Computed values

Ru (P63/mmc), adsorbed atomic O on the (0001) surface, unreconstructed, with the B step (close-packed, with a triangular microfacet), on the vicinal (01-19) surface with terraces 10.5 Å wide on average, between A and B steps in turn, one O per 8.1 Å of step, with O at the step, in an hcp hollow, bonded to 2 Ru of the terrace and 1 Ru of the step's edge by PBEsol (remark: not checked against measurements; on a coarse k-mesh; may be a saddle) -> site energy referenced to the most favourable position at the step 0.43 eV
molybdenum (Im-3m), F adatom on the (110) surface, unreconstructed vicinal (5 4 -1) surface, steps along [1-11], terrace width 11.5 Å, one F per 8.1 Å of step length, F at a step site coordinated to 2 terrace and 1 step-foot Mo atoms by PBEsol (remark: not checked against measurements; on a coarse k-mesh; may be a saddle) -> site energy referenced to the most favourable position at the step 0.92 eV
copper (Fm-3m), F adatom on the (111) surface, vicinal (332) face without reconstruction, 11.7 Å terraces separated by close-packed B ledges (triangular microfacets), one fluorine atom per 7.6 Å of ledge, F occupying an hcp hollow at the ledge and bonding to 1 ledge and 2 terrace Cu by PBEsol (remark: not checked against measurements; on a coarse k-mesh; may be a saddle) -> site energy referenced to the most favourable position at the step 0.29 eV
nickel (Fm-3m), O adatom on the (111) surface, O at the A-type step, bound to 2 step-edge and 2 step-foot Ni atoms, unreconstructed vicinal (557) surface, terrace width 12.0 Å, one O per 7.3 Å of step length by PBEsol (remark: not checked against measurements; on a coarse k-mesh; may be a saddle) -> site energy referenced to the most favourable position at the step 0.29 eV
metallic silver (Fm-3m), S adatom on the (111) surface, hcp-bound S at the A step (2 Ag_edge, 1 Ag_terrace), unreconstructed (557) vicinal with 14.1 Å wide terraces, step coverage 1 S per 8.6 Å by PBEsol (remark: not checked against measurements; on a coarse k-mesh; may be a saddle) -> site energy referenced to the most favourable position at the step 0.28 eV